## SrSc2O4 (space group #227)
r²SCAN results
frequency of the highest polar LO mode: 646 cm⁻¹

## double perovskite Ba2ZnOsO6
r²SCAN results
volume: 13 A^3/atom

## Ag3CuF8 (space group #21)
r²SCAN results
remark: may be too low, without LO-TO splitting
max. phonon frequency: 498 cm⁻¹

## CrSi2 (space group #70), 300 K
r²SCAN results
lattice heat conductivity: 27 W/(m K)
lattice thermal conductivity without isotope scattering: 29 W/(m K)
κL at 100 nm grain size: 19 W/(m K)
lattice thermal diffusivity: 9.4 mm²/s
CV: 2.91 MJ/(m³ K)
anharmonic phonon linewidth as a percentage of phonon frequency (weighted by heat capacity): 0.49
expt.: CrSi2 (P6222): thermal conductivity = 10.6 W/(m K) (293 K)

## BaAgScSe3 (space group #11), 300 K
r²SCAN+rVV10 results
phonon frequency at which cumulative κ_lat reaches 50% of the total: 28 cm⁻¹
phonon frequency at which cumulative κ_lat reaches 90% of the total: 118 cm⁻¹

## ordered AgGaSe0.5S1.5 (space group #5)
r²SCAN results
electron Fröhlich parameter αe: 0.384
Eb (electron polaron): 13 meV
polaron mass for electrons: 0.17 m_0
hole Fröhlich coupling constant: 0.786
binding energy E_pol of a hole polaron: 27 meV
mean energy of the longitudinal polar phonons: 34 meV

## scheelite-type KReO4, holes
HSE06 + SOC results
remark: The holes are so heavy that they may hop rather than move in bands, which the calculation assumes
Seebeck coefficient α for a doping density of 1e+18/cm³ at 900 K: 904 μV/K
Seebeck coefficient α for a doping density of 1e+19/cm³ at 900 K: 706 μV/K
Seebeck coefficient α for a doping density of 1e+20/cm³ at 900 K: 508 μV/K
Seebeck coefficient α for a doping density of 1e+21/cm³ at 900 K: 310 μV/K

## Sn2ClF3 (space group #198)
HSE results
ε∞: 3.63
n: 1.91
birefringence δ: 0.000
electronic zero-frequency reflectivity R(0): 0.097
high-frequency polarizability α∞: 13.4 Å³ per formula unit

## LiSrBi (space group #62)
r²SCAN+rVV10 results
cv at 298 K: 0.232 J g⁻¹ K⁻¹

## Cu(HSeO3)2 (space group P21/c)
HSE results
ε∞: 3.07
n: 1.75
birefringence δ: 0.164
electronic zero-frequency reflectivity R(0): 0.075
high-frequency polarizability α∞: 13.5 Å³ per formula unit

## CaCrF4 (space group #140)
r²SCAN+U results
max. phonon frequency: 573 cm⁻¹
frequency of the highest longitudinal optical (LO) mode at the Γ point: 571 cm⁻¹
average phonon frequency ⟨ω⟩: 266 cm⁻¹
first-moment Debye temperature: 510 K
largest gap in the vibrational density of states (VDOS): 0 cm⁻¹
vibrational zero-point energy: 49.5 meV atom⁻¹

## ordered BeTe0.6Se0.4 (space group #119)
r²SCAN results
remark: signs depend on the cell's orientation
NLO coefficient d31: -5.33 pm/V